Calculated properties

crystal	case	functional	remark	result
pristine surface of amorphous InGaZnO4	C atom (bonded to H and 2 C, and to Zn of the surface) of intact adsorbed MgCp2, coverage 0.86 per nm²	r2SCAN on r2SCAN+rVV10 geometries	one small patch, and a learned potential made the glass; partly dissociated, with a bond stretched by over 18%; at best metastable, as a reacted form is lower	net Bader charge of the carbon atom in the ground state -0.26 e; C Bader charge (core-hole state, incl. hole charge) -1.31 e; adsorbate Bader electron gain in the core-hole state (overstates charge transfer) 0.25
polar orthorhombic (Pca21) HfO2 with Al on 6.25% of the cation sites, Y on 6.25% of the cation sites and compensating vacancies on 3.12% of the O sites	stress-free, one quasi-random Hf28Al2Y2O62 cell	r2SCAN+rVV10	the polar phase is strongly distorted	Bader charge of Al (average) 2.59 e; Bader charge of Hf (average) 2.72 e; Bader charge of Y (average) 2.26 e; Bader charge of O (average) -1.39 e
O2/TiN(111) (Ti-terminated, clean)	coverage 1.08 per nm², reacted: split into 2 × O (on Ti), 1 O-O bond opened	r2SCAN+rVV10	this method missed its lab check; the slab's magnetism is unchecked; the slab's magnetism is probably much exaggerated	adsorption energy of the reacted state relative to the gas-phase molecule (negative if exothermic) -11.58 eV
hexafluorobutadiene adsorbed on Si(100)-(2×1), with one H on each dimer atom	coverage 0.85 per nm², reacted: split into C4F5 (on Si) and F (on Si), 1 C-F bond opened	ωB97M-V//r2SCAN+rVV10	not checked against measurements; other products may be lower	adsorption energy of the reacted state relative to the gas-phase molecule (negative if exothermic) -2.65 eV